1. H interstitial near where SiO₂ meets the (11̄00) face of GaN, depth of 0.1 Å in amorphous SiO₂ from interface 1, 1 O neighbor(s) in charge state +1, 1 Si neighbor(s) in charge state -1: r2SCAN (remark: one site in one model; shallow levels aren't counted; its depth differs with its charge) thermodynamically stable charge state for E_F at the GaN valence band maximum 1 e, lowest-energy charge state with the Fermi level at the GaN CBM -1 e
2. H interstitial near where Al₂SiO₅ meets the (0001) face of GaN, N-face (0001̄) GaN against a-Al₂SiO₅, interface 2, 3.3 Å into the amorphous side, neighbours 1 O (charge +1) or 2 Al (charge -1): TASK (remark: one site in one model; shallow levels aren't counted; includes a wider rearrangement of the stack) thermodynamically stable charge state for E_F at the GaN valence band maximum 1 e, lowest-energy charge state with the Fermi level at the GaN CBM -1 e
3. Fe on Ga's site with added H near the interface of Al2O3 on GaN(0001), 3.4 Å deep in GaN, interface 1, Ga-face (0001) GaN/Al₂O₃: TASK (remark: one site in one model; shallow levels aren't counted; the passivant doesn't stay bonded at the defect; its depth differs with its charge) thermodynamically stable charge state for E_F at the GaN valence band maximum 1 e, lowest-energy charge state with the Fermi level at the GaN CBM 0.00 e
4. Si dangling bond with three N back-bonds plus an added F atom near the interface between Si₃N₄ and the polar faces of GaN, a-Si₃N₄/GaN(0001̄) N-face, interface 2, 1.0 Å into the a-Si₃N₄: r2SCAN (remark: one site in one model; shallow levels aren't counted; a lower structure may be missing; the carrier is trapped on other atoms nearby) thermodynamically stable charge state for E_F at the GaN valence band maximum 1 e, lowest-energy charge state with the Fermi level at the GaN CBM 0.00 e